DFT results

Within r²SCAN, amorphous La$_{20.9}$Ta$_{11.5}$Te$_{2.4}$O$_{65.1}$ (remark: a learned potential made the glass) is found to have a DC dielectric constant of 21.4. amorphous Al$_{29.6}$Mg$_{9.4}$Nb$_{2.1}$O$_{58.9}$ was studied in r²SCAN (remark: a learned potential made the glass), where its DC dielectric constant equals 9.22. Within r²SCAN, amorphous Al$_{26}$Ti$_{11.7}$O$_{62.3}$ (remark: a learned potential made the glass) is found to have a DC dielectric constant of 14.2. Within r²SCAN, amorphous Al$_{22.6}$Zr$_{14.5}$O$_{62.9}$ (remark: a learned potential made the glass) is found to have a DC dielectric constant of 14.5. Within r²SCAN, amorphous Hf$_{19.5}$Al$_{9.4}$Sc$_{7.2}$O$_{63.9}$ (remark: a learned potential made the glass) is found to have a DC dielectric constant of 16.0. Within r²SCAN, amorphous Zr$_{25.9}$Al$_{6.9}$Sr$_{5.7}$La$_{2}$O$_{36.9}$N$_{22.6}$ (remark: a learned potential made the glass) is found to have a DC dielectric constant of 19.4. amorphous Si59Mg33Al8 oxide was studied in r²SCAN (remark: a learned potential made the glass), where its DC dielectric constant equals 6.27. amorphous gallium-antimony-tellurium (24 at.% Ga, 25 at.% Sb and 51 at.% Te) was studied in r²SCAN (remark: a learned potential made the glass), where its DC dielectric constant equals 28.4. amorphous Hf48Al26La26 oxynitride with 11% N was studied in r²SCAN (remark: a learned potential made the glass), where its DC dielectric constant equals 18.1. amorphous Si$_{20.4}$B$_{9.1}$Ge$_{3.6}$Li$_{3.3}$O$_{63.5}$ was studied in r²SCAN (remark: a learned potential made the glass), where its DC dielectric constant equals 4.30. amorphous Ge34Se41Te25 was studied in r²SCAN (remark: a learned potential made the glass), where its DC dielectric constant equals 15.3. Within r²SCAN, amorphous Al$_{35.1}$Ta$_{3.5}$O$_{61.4}$ (remark: a learned potential made the glass) is found to have a DC dielectric constant of 9.80. amorphous Hf$_{24.6}$Si$_{13.2}$O$_{35.5}$N$_{26.7}$ was studied in r²SCAN (remark: a learned potential made the glass), where its DC dielectric constant equals 17.4. amorphous Si$_{24.8}$Ca$_{12.8}$O$_{62.4}$ was studied in r²SCAN (remark: a learned potential made the glass), where its DC dielectric constant equals 7.03. amorphous arsenic-sulfur (42 at.% As and 58 at.% S) was studied in r²SCAN (remark: a learned potential made the glass), where its DC dielectric constant equals 8.69. amorphous La$_{13.2}$Al$_{12.4}$Hf$_{12}$O$_{62.4}$ was studied in r²SCAN (remark: a learned potential made the glass), where its DC dielectric constant equals 17.4. amorphous Hf$_{26.5}$Al$_{6.2}$Si$_{1.7}$O$_{65.6}$ was studied in r²SCAN (remark: a learned potential made the glass), where its DC dielectric constant equals 15.6. Within r²SCAN, amorphous silver-germanium-tellurium (5 at.% Ag, 36 at.% Ge and 59 at.% Te) (remark: a learned potential made the glass) is found to have a DC dielectric constant of 31.7. amorphous Ge$_{4.3}$Nb$_{3.3}$Al$_{1.7}$Te$_{23.8}$O$_{66.9}$ was studied in r²SCAN (remark: a learned potential made the glass), where its DC dielectric constant equals 19.8. Within r²SCAN, amorphous germanium-arsenic-selenium (35 at.% Ge, 35 at.% As and 30 at.% Se) (remark: a learned potential made the glass) is found to have a DC dielectric constant of 17.3. amorphous Si$_{18.8}$B$_{9}$Mg$_{7.2}$Al$_{2.6}$O$_{62.3}$ was studied in r²SCAN (remark: a learned potential made the glass), where its DC dielectric constant equals 5.21. amorphous Si$_{34}$Al$_{4.2}$O$_{37.1}$N$_{24.7}$ was studied in r²SCAN (remark: a learned potential made the glass), where its DC dielectric constant equals 5.93. amorphous germanium-arsenic-tellurium (24 at.% Ge, 42 at.% As and 34 at.% Te) was studied in r²SCAN (remark: a learned potential made the glass), where its DC dielectric constant equals 21.4. Within r²SCAN, amorphous ITZO (In:Sn:Zn = 56:24:20) (remark: a learned potential made the glass) is found to have a DC dielectric constant of 15.9.